Calculations on a Xe atom (bonded to La of the surface) of reacted XeF2 (split into Xe (on La) and 2 × F (on La)) on clean hexagonal La$_{2}$O$_{3}$(0001) (at a coverage of 0.83/nm²) with r²SCAN ΔSCF on r²SCAN+rVV10 geometries (remark: its lab check passed, but had no case like this; other products may be lower; a little less sure, as it converged slowly) yield a binding energy E$_{b}$ of the xenon 3d5/2 level with respect to the vacuum level of the surface without adsorbates (calibrated to one measured line) of 676.07 eV. Calculations on a Xe atom (no bond to the surface) of reacted XeF2 (split into Xe (with no bond to the surface) and 2 × F (on Ti)) on TiN(111) with a complete NH monolayer at the would-be N positions (at a coverage of 1.08/nm²) with RPBE ΔSCF on r²SCAN+rVV10 geometries (remark: its lab check passed, but had no case like this; an idealized termination; other products may be lower; the hole is probably overscreened in this small cell) yield a Xe 3d5/2 binding energy (referenced to the Fermi level, calibrated to one measured line) of 671.73 eV. Calculations on a Xe atom (no bond to the surface) of reacted XeF2 (split into Xe (with no bond to the surface) and 2 × F (on Mg)) on clean MgO(100) (at a coverage of 0.71/nm²) with HSE06 ΔSCF on r²SCAN+rVV10 geometries (remark: its lab check passed, but had no case like this; other products may be lower) yield a binding energy E$_{b}$ of the xenon 3d5/2 level with respect to the vacuum level of the surface without adsorbates (calibrated to one measured line) of 675.13 eV.